Computed values

At the optB88-vdW//rev-vdW-DF2 level, MoO₂Cl₂* dissociation into MoO₂Cl* and Cl* on the Si-terminated (112) surface of tetragonal MoSi₂ with 12.1 preadsorbed O atoms per nm² (slab cell with a surface area of 1.24 nm²) (remark: this method puts whole depositions too far uphill; the surface itself rearranges; an adsorbed state may be short-lived; it may split as it lands; the layer rearranges into a higher form than its reference, and a lower one may exist; the layer has a lower arrangement that the search missed; may include a further rebuilding of the surface) shows an energy change of the surface reaction, each species adsorbed on its own of 0.76 eV.

At the optB88-vdW//r2SCAN+rVV10 level, the reaction aniline → C6H6N(CH3)* + H* (in which the surface's O-C bond parts, with what it took from the surface in brackets) on α-cristobalite SiO2(101) with 4.9 OCH3 per nm² (1.63 nm² cell) (remark: not checked against measurements; a product has no bond to the surface, and might desorb) shows a ΔEr for forming the adsorbed products from the non-interacting reactants of -1.12 eV.